First-principles data

Formula & Space group & Functional & Magnetization M [μB/atom] \\
\hline
Na$_{2}$O & Fm$\bar{3}$m, cubic & r2SCANh & 0.00 \\